{"formula": "MgTiCu4", "sg": "P4/mmm", "case": "neutral Ti vacancy (V_Ti), 24-atom host supercell, chemical potentials taken from the elemental phases", "xc": "r²SCAN", "ΔEf [eV]": 2.19}
{"formula": "Bi2S3", "sg": "P-1", "case": "neutral S vacancy (V_S) (2-fold site), 30-site supercell, μ_Bi at the Bi-rich limit", "xc": "GGA-PBEsol", "ΔEf [eV]": 0.84}
{"formula": "Ta2W3S9Se", "sg": "R3m", "case": "neutral S vacancy (V_S) (site 5 of 9), 45-atom host supercell, chemical potentials taken from the elemental phases", "xc": "rVV10", "ΔEf [eV]": 2.97}
{"formula": "In2Al4AsSb5", "sg": "P1", "case": "neutral Sb antisite on the In site (Sb_In) (next to 1 As and 3 Sb), 24-atom host supercell, chemical potentials taken from the elemental phases", "xc": "r²SCAN", "ΔEf [eV]": 1.64}
{"formula": "ordered Ta0.6Nb0.4N", "sg": "P-6m2", "case": "neutral N vacancy (V_N) (next to 3 Nb and 3 Ta), 40-atom host supercell, chemical potentials taken from the elemental phases", "xc": "HSE06", "remark": "doubtful: it includes the strain energy of another functional's geometry", "ΔEf [eV]": 5.03}
{"formula": "ordered Sn0.1Ge0.2Si0.7", "sg": "Imm2", "case": "neutral Si antisite on the Sn site (Si_Sn), 50-atom host supercell, chemical potentials taken from the elemental phases", "xc": "HSE06", "remark": "doubtful: it includes the strain energy of another functional's geometry", "ΔEf [eV]": -0.43}
{"formula": "Na3MoCl6", "sg": "P-31c", "case": "neutral Na vacancy (site 1 of 2), 40-atom cell, from the pure elements", "xc": "BEEF-vdW", "remark": "doubtful: it includes the strain energy of another functional's geometry", "ΔEf [eV]": 3.25}
{"formula": "CdAt2", "case": "neutral Cd vacancy (V_Cd) in a sheet, 36-site supercell, μ_At at the At-rich limit", "xc": "r²SCAN", "ΔEf [eV]": 0.86}
{"formula": "MgAu6Ag", "sg": "P-6m2", "case": "neutral H in an interstitial position (H_i), 24-atom host supercell, chemical potentials taken from the elemental phases", "xc": "r2SCAN+SOC", "remark": "doubtful: it includes the strain energy of another functional's geometry", "ΔEf [eV]": 0.86}
{"formula": "CuCoCr4S8", "sg": "F-43m", "case": "neutral Cu interstitial (Cu_i), 28-atom host supercell, chemical potentials taken from the elemental phases", "xc": "r²SCAN", "ΔEf [eV]": 0.59}
{"formula": "Na2AuSn3", "sg": "P6_3/mmc", "case": "neutral Sn antisite on the Au site (Sn_Au), 24-atom host supercell, chemical potentials taken from the elemental phases", "xc": "PBEsol+D3", "remark": "doubtful: it includes the strain energy of another functional's geometry", "ΔEf [eV]": 0.81}
{"formula": "La2Fe2GeSi", "sg": "P4mm", "case": "neutral Fe interstitial, 24-atom cell, from the pure elements", "xc": "vdW-DF-C09", "remark": "doubtful: it includes the strain energy of another functional's geometry", "ΔEf [eV]": 1.71}
{"formula": "AgCu2Al5", "sg": "Cm", "case": "neutral Cu vacancy (V_Cu) (next to 7 Al and 5 Cu), 24-atom host supercell, chemical potentials taken from the elemental phases", "xc": "SCAN+rVV10", "remark": "doubtful: it includes the strain energy of another functional's geometry", "ΔEf [eV]": 1.07}
{"formula": "portlandite CaH2O2", "case": "neutral H vacancy (V_H), 45-atom host supercell, chemical potentials taken from the elemental phases", "xc": "rVV10", "ΔEf [eV]": 2.95}
{"formula": "Mg3CdZn2O6", "sg": "C222", "case": "neutral Zn vacancy (V_Zn), 48-atom host supercell, chemical potentials taken from the elemental phases", "xc": "r²SCAN", "ΔEf [eV]": 6.60}
{"formula": "Na3LuCl6", "sg": "R3", "case": "neutral Na vacancy (V_Na) (site 2 of 3), 30-atom host supercell, chemical potentials taken from the elemental phases", "xc": "SevenNet-0 (machine-learned potential)", "ΔEf [eV]": 2.96}
{"formula": "CaYPd6", "sg": "P4/mmm", "case": "neutral Ca vacancy (V_Ca), 32-atom host supercell, chemical potentials taken from the elemental phases", "xc": "GGA-PBEsol", "ΔEf [eV]": 3.93}
{"formula": "YAl6", "sg": "P4/nbm", "case": "neutral O in an interstitial position (O_i), 28-site supercell, μ_Al at the Al-rich limit", "xc": "HSE06", "remark": "doubtful: it includes the strain energy of another functional's geometry", "ΔEf [eV]": -3.36}
{"formula": "Zr6ZnSb2", "sg": "P31m", "case": "neutral H in an interstitial position (H_i), 27-atom host supercell, chemical potentials taken from the elemental phases", "xc": "r2SCAN+SOC", "remark": "doubtful: it includes the strain energy of another functional's geometry", "ΔEf [eV]": -0.76}
{"formula": "AgCuAl3", "sg": "I4mm", "case": "neutral Cu antisite on the Ag site (Cu_Ag), 45-atom host supercell, chemical potentials taken from the elemental phases", "xc": "SG4", "remark": "doubtful: it includes the strain energy of another functional's geometry", "ΔEf [eV]": -0.06}
{"formula": "CePdGa6", "sg": "P4/mmm", "case": "neutral Ce antisite on the Ga site (Ce_Ga) (next to 5 Ga), 32-atom host supercell, chemical potentials taken from the elemental phases", "xc": "PET-OMat-S (machine-learned potential)", "ΔEf [eV]": 1.15}
{"formula": "Ge3Si11", "sg": "Cm", "case": "neutral Si antisite on the Ge site (Si_Ge) (site 3 of 3), 28-site supercell, μ_Si at the Si-rich limit", "xc": "vdW-DF3-opt1", "remark": "doubtful: it includes the strain energy of another functional's geometry", "ΔEf [eV]": 0.01}
{"formula": "PtNi5Se8", "sg": "I-4m2", "case": "neutral Ni vacancy (4-fold site), 28-atom cell, from the pure elements", "xc": "r²SCAN", "ΔEf [eV]": 0.74}
{"formula": "Na2TiF6", "sg": "P-31m", "case": "neutral Na vacancy, 27-atom cell, from the pure elements", "xc": "GGA-PBEsol", "ΔEf [eV]": 6.43}